Within r2SCAN+rVV10, R-3c Ga2O3(10-11) on P-3m1 Rb2PtC2(11-20), fit 2 is found to have a work of separation of 1.10 J/m², a shortest distance across of 2.42 Å and an interface dipole of 2.45 eV.